Formula, Symmetry, Case, Method, Result
AsP2Sr, Cm, -, LDA, mean density of states in a window of roughly ±0.4 eV centred on E_F 0.106 states/eV per atom; energy relative to the composition-weighted average of SrP3 and SrAs3 in their C2/m forms 17.23 meV per atom
AgCLa2Ru, P4/mmm, "neutral native La interstitial, 30-atom supercell", PBEsol, mean density of states in a window of roughly ±0.4 eV centred on E_F 0.631 states/eV per atom
NbTe8Zr3, R-3m, "Ta replacing Nb, 1 of 4 replaced", HISS, mean density of states in a window of roughly ±0.4 eV centred on E_F 0.318 states/eV per atom
Ru5Si3, Pbam, -, PBEsol, mean density of states in a window of roughly ±0.4 eV centred on E_F 0.785 states/eV per atom
ordered In1.5Al0.5NAs, Cm, "Ge replacing In (next to 1 N), 1 of 12 replaced", r2SCAN, mean density of states in a window of roughly ±0.4 eV centred on E_F 0.100 states/eV per atom
Au5Sn, R32, "Ca substituting for Au (next to 10 Au and 2 Sn), 1 in 20", HSE06, mean density of states in a window of roughly ±0.4 eV centred on E_F 0.244 states/eV per atom
ClCs2I5Nb, I4mm, "neutral vacancy on the Cl sublattice, 36-atom supercell", HSE06, mean density of states in a window of roughly ±0.4 eV centred on E_F 0.332 states/eV per atom
BaNb7O9, P4/mmm, "Cd replacing Nb (site 3 of 3), dopant: Cd, 7.14%", vdW-DF2, mean density of states in a window of roughly ±0.4 eV centred on E_F 0.335 states/eV per atom
Pd2SbTe3, P-3, "neutral Te-on-Pd antisite (next to 2 Sb and 4 Te), 36-atom cell", MS-B86bl, mean density of states in a window of roughly ±0.4 eV centred on E_F 0.482 states/eV per atom
CaNi3Si2, P6/mmm, -, HSE06, mean density of states in a window of roughly ±0.4 eV centred on E_F 0.438 states/eV per atom
SrLaAg2Ge2, P-3m1, "neutral H interstitial, 24-atom cell", PBEsol, mean density of states in a window of roughly ±0.4 eV centred on E_F 0.518 states/eV per atom
A15 Mo3Pt, Pm-3n, "As substituting for Pt, 1 in 8", HSE06, mean density of states in a window of roughly ±0.4 eV centred on E_F 0.703 states/eV per atom
In7Y, Fm-3m, -, LDA, mean density of states in a window of roughly ±0.4 eV centred on E_F 0.479 states/eV per atom
CsTe2O6, Fd-3m, "neutral O vacancy, 36-atom cell", r2SCAN, mean density of states in a window of roughly ±0.4 eV centred on E_F 0.044 states/eV per atom
Ca2IrCuN, P4/mmm, "neutral N vacancy, 30-atom cell", PBEsol, mean density of states in a window of roughly ±0.4 eV centred on E_F 0.381 states/eV per atom
W3Mo3Pt2, P-4m2, "neutral Pt vacancy (next to 8 Mo and 4 W), 32-atom cell", PBEsol, mean density of states in a window of roughly ±0.4 eV centred on E_F 0.855 states/eV per atom